Computed values

At the rev-vdW-DF2//r2SCAN+rVV10 level, the reaction O-H* + InEt3 → O-InEt2* + C2H6 (first ligand exchange) on (101)-oriented alpha-cristobalite SiO₂ with a silanol number of 4.9 OH/nm2 (all single silanols) (1.63 nm² cell) (remark: not checked against measurements) shows a reactant adsorption energy (negative if bound) of -0.87 eV, a ΔE_rxn (separated reactants → separated products) of -1.98 eV, an energy change on going from infinitely separated reactants to surface-bound products, before any desorb of -2.23 eV and an energy required to desorb the gaseous product of 0.25 eV.